Computed values

- MnTiO2Br2 (Pmm2): rev-vdW-DF2 a 3.443 angstrom, cell length b 3.786 angstrom, length of lattice vector c 8.586 angstrom, ρ_calc 4.372 g/cm^3, average nearest-neighbor distance 2.175 angstrom, minimum first-shell coordination distance d_min of O 1.919 angstrom
- TiVSi4 (F222): r²SCAN volume per atom 13 Å³ per atom